Compound & Symmetry & Case & Method & Remark & Specific surface energy [J/m2] & measured \\
\hline
Hf-Zn-Sn compound Hf₄ZnSn & C2/m, monoclinic & (010) face, 7.3 Å slab & PBEsol & - & 1.98 & - \\
Ta2Ga3 & P4/m & (100) surface, 22.1 Å film & PET-MAD-S 1.6 (machine-learned potential) & - & 1.97 & - \\
Ti2SiGe & C2/m & (010) surface, 7.3 Å film & PET-MAD-S 1.6 (machine-learned potential) & - & 1.58 & - \\
Cd₂PI & P3m1, trigonal & (112̄0) face, 6.5 Å slab & PBE & doubtful: it includes the strain energy of another functional's geometry & 0.28 & - \\
CdZnS2 & R3m & (11-20) surface, 7.9 Å film & vdW-DF-cx & doubtful: it includes the strain energy of another functional's geometry & 0.51 & - \\
yttrium gallium aluminum nitride YGaAlN₃ & P2₁, monoclinic & (100) face, 15.3 Å slab & WC & doubtful: it includes the strain energy of another functional's geometry & 1.81 & - \\
Ag2GeS3 & Cmc21 & (100) surface, 11.7 Å film & LDA & doubtful: it includes the strain energy of another functional's geometry & 0.28 & - \\
molybdenum cobalt silicide MoCoSi & F4̄3m, cubic & (110) face, 9.8 Å slab & PBE & - & 1.84 & - \\
LaSO & Cmce & (110) surface, 5.4 Å film & BLYP+D3(BJ) & doubtful: it includes the strain energy of another functional's geometry & 1.47 & - \\
Ga₃AsSb₂ & I4̄m2, tetragonal & (100) face, 4.2 Å slab & PBE+D3(BJ) & doubtful: it includes the strain energy of another functional's geometry & 0.60 & - \\
ordered LiCl₀.₇₅Br₀.₂₅ & R3̄m, rhombohedral & (112̄0) face, 9.3 Å slab & r²SCAN+D3(BJ) & doubtful: it includes the strain energy of another functional's geometry & 0.49 & - \\
CoAg & P-6m2 & (11-20) surface, 9.2 Å film & EAM (force field) & - & 1.23 & - \\
hexagonal close-packed yttrium & - & (0001) face, 8.4 Å slab & LDA & doubtful: it includes the strain energy of another functional's geometry & 1.22 & - \\
titanium ruthenium oxide TiRuO₄ & I4₁md, tetragonal & (110) face, 9.3 Å slab & PW91 & doubtful: it includes the strain energy of another functional's geometry & 1.20 & - \\
ZrGeSi & C2/c, monoclinic & (001) face, 11.3 Å slab & PBEsol & - & 1.77 & - \\
rutile-type zirconium dioxide & P4₂/mnm, tetragonal & (001) face, 8.1 Å slab & PBEsol & - & 1.95 & ZrO2 (amorphous): mean surface energy 0.7 J/m² (surface enthalpy, derived from experimental data) \\
rubidium monoxide (Rb₂O) & R3̄m, rhombohedral & (101̄1) face, 18.2 Å slab & r2SCAN & doubtful: it includes the strain energy of another functional's geometry & 0.21 & - \\
Sc4AlInN6 & Cmmm & (010) surface, 20.2 Å film & PET-MAD-S 1.6+D3(BJ) (machine-learned potential) & - & 1.49 & - \\
CuAsN₂ & I4̄2d, tetragonal & (110) face, 4.8 Å slab & MACE-MPA-0 (machine-learned potential) & - & 0.47 & - \\
In₃P₂As & P3m1, trigonal & (112̄0) face, 4.3 Å slab & r²SCAN+D3(BJ) & doubtful: it includes the strain energy of another functional's geometry & 0.65 & - \\
Co-Ni-Al compound CoNiAl₂ & P4/mmm, tetragonal & (110) face, 10.2 Å slab & PBE & - & 1.77 & - \\
Pb₃Sn₂SeTe₄ & I4mm, tetragonal & (100) face, 4.5 Å slab & r2SCAN & doubtful: it includes the strain energy of another functional's geometry & 0.18 & - \\
ordered Ga₀.₄Al₀.₆Sb & C2, monoclinic & (100) face, 19.4 Å slab & PBE & doubtful: it includes the strain energy of another functional's geometry & 0.78 & - \\
InAlCTe & R3m, rhombohedral & (112̄0) face, 3.9 Å slab & PBE & doubtful: it includes the strain energy of another functional's geometry & 0.53 & - \\